Within transition-state theory on optB88-vdW//r2SCAN+rVV10 (no better than guessing on published processes), the initial uptake of tetrakis(ethylmethylamido)hafnium with no inhibitor on bare Cu(111) versus hydroxylated monoclinic HfO2(-111), with 2.3 terminal OH and 2.3 bridging OH per nm² (precursor at 10 Pa) (remark: r2SCAN+rVV10 missed its lab check on sticking probabilities; first steps on ideal surfaces, not a film's selectivity; this approach missed its lab check on selectivity; uptake on Cu(111) may be too high) is found to have a log10 of the uptake rate on Cu(111) over that on crystalline HfO2 (150 °C) of 0.0, a log10 of the uptake rate on Cu(111) over that on crystalline HfO2 (250 °C) of 0.0 and a log10 of the uptake rate on Cu(111) over that on crystalline HfO2 (350 °C) of -0.3.